Simulation summary

Calculations on 3R-AgInO2(11-20) (slab thickness = 6.6 Å) with GGA-PBEsol yield an ionization potential of 5.22 eV.